Simulation summary

formula & system & theory & remark & lowest segregation energy relative to the same kind of site in bulk RuAl (negative if bound) [eV] \\
\hline
substitutional Ti on the Ru site at the Σ5(310)[001] symmetric tilt grain boundary of CsCl-type RuAl & solute coverage 1.18 atoms/nm² & RPBE & not checked against measurements & -1.42 \\